Computed values

Crystal	Space group	Theory	Mean electronic relative permittivity	Long-wavelength refractive index (mean over directions)
O6 Th1 Ti2	C2/m, #12	GGA-PBEsol	5.538	2.353